First-principles data

crystal	symmetry	theory	energy of formation [eV per atom]
orthorhombic iron boride (FeB$_{4}$)	Pnnm, no. 58	r2SCAN	-0.1
cubic K$_{2}$MnF$_{6}$	-	r2SCAN	-3.0
Sr3SbBO3	P63/mmc	r2SCAN	-2.6
monoclinic Mg1 Na2 O12 P2 S1 Zr1	Cc, no. 9	r²SCAN+rVV10	-2.6